First-principles data

PBEsol predicts that MoNiAl2 in P4/mmm has an E_f of -0.34 eV/atom. PBEsol gives cubic AgPdP in F-43m, No. 216 an elastic constant C44 of 32.23 GPa, a polarization-averaged intraband plasma energy of 6.883 eV, a ⟨ρλ⟩ (orientational average) of 7.735 10⁻¹⁶ Ω m², a ν_VRH of 0.380, a speed of sound (longitudinal, polycrystalline) of 4.715 km/s and a polycrystalline shear wave velocity of 2.078 km/s.